Calculated properties

As₄Pd₄Tb₃ (space group Immm) / phonons alone in r2SCAN, at 300 K / electron MFP at 300 K from r²SCAN: 4.3 nm
AlBBeS₄ (space group I-4), temperature: 300, grain: 20 / Boltzmann equation in PET-MAD, on a structure that the potential relaxed and DFT didn't / κl,avg (grain size 20 nm, 300 K, MLIP-BTE): 6.15 W/(m·K)
trifluoramine (NF₃) (space group P2₁3) / r2SCAN+rVV10 / mass density: 2.12 g cm⁻³ / cohesion energy: 2.43 eV atom⁻¹
Be₃F₈LiNO (space group R3), element: N / BSE on r2SCAN / BSE core-exciton binding energy of the first N K-edge peak: 9.7 eV / X-ray linear dichroism (XLD) at the nitrogen K edge: 11.12 Mb